strontium hexafluoroplumbate (space group R-3, No. 148); r2SCAN; C33: 132.8 GPa; C44: 13.53 GPa; isotropic aggregate VP: 3.624 km/s; speed of sound (shear waves, polycrystal): 1.925 km/s; elastic Debye temperature θD: 268.9 K
hafnium zirconium sulfide (Hf3ZrS8) (space group R-3m, No. 166); r2SCAN+D3(BJ); mean atomic volume: 22.8 Å³/atom
sodium hexafluoroiridate(IV) (space group P-31m, No. 162); LDA; mean atomic volume: 12.2 Å³/atom
Ca6Mg2CN (space group P4/mmm, No. 123), under an applied pressure of 0.5 GPa; r2SCAN; DOS near EF (about ±0.2 eV): 0.827 states/eV per atom
Au-In compound Au2In (space group Pnma, No. 62); PET-OMat-S (machine-learned potential); lowest zone-center optical phonon frequency (negative if imaginary): 23.49 cm-1
Fe-Co-Al compound FeCoAl2 (space group I4/mmm, No. 139); HISS; DOS near EF (about ±0.4 eV): 0.255 states/eV per atom
In4Al3NAs6 (space group R3m, No. 160), +3% equibiaxial strain in (0001); PET-OMAD-S+D3(BJ) (machine-learned potential); mean atomic volume: 24.2 Å³/atom
Co-Pt-Ni compound CoPt4Ni8 (space group C2/m, No. 12); MACE-MPA-0 (machine-learned potential); bulk modulus: 219 GPa
cadmium strontium rhodium oxide (CdSr2RhO5) (space group Immm, No. 71); r2SCAN; ΔEf: -1.81 eV/atom
chloranil (C6Cl4O2), under an applied pressure of 1.5 GPa; HLE16 (remark: doubtful); hole conductivity effective mass (directional harmonic mean): 3.223 m₀
ZrSnPt3Se10 (space group P3m1); r2SCAN+rVV10+SOC (remark: doubtful: it includes the strain energy of another functional's geometry); ΔEf: -0.66 eV/atom
nickel chromium titanium oxide (NiCr2TiO6) (space group R3, No. 146); SCAN0; maximum spin magnetic moment on a single atom: 2.900 μ_B
Ti-Co-Ag compound Ti4CoAg3 (space group P4/mmm, No. 123); r2SCAN; ΔEf: -0.03 eV/atom
Ca2ZrTaO6 (space group Fm-3m); HSE06; DOS near EF (about ±0.2 eV): 0.178 states/eV per atom
calcium potassium selenide (CaK2Se2) (space group P-3m1, No. 164), +1.6% biaxial strain parallel to (10-10), zero out-of-plane strain; PET-OMat-S (machine-learned potential); strain energy per atom: 2.153 meV/atom; average in-plane stress (σxx + σyy)/2 (tensile > 0): 0.618 GPa
Na3SiH7 (space group P4/mbm); r2SCAN; density: 1.542 g/cm3; average distance from each atom to its closest neighbor: 1.881 Å; lattice parameter along the a axis: 6.788 Å; c lattice constant: 4.867 Å; average first-shell bond length around the Na site: 2.444 Å